Simulation summary

Q: What does LDA give for wurtzite AlN with Mg on 25% of the cation sites and V on 12.5% of the cation sites (stress-free, one quasi-random Al30Mg12V6N48 cell) (remark: the same calculation in r2SCAN+rVV10 missed its lab check; the gap is narrow, which makes responses unsure)?
A: The ε$_{∞}$,⊥ is 5.88 and the optical dielectric constant along the c-axis is 6.79.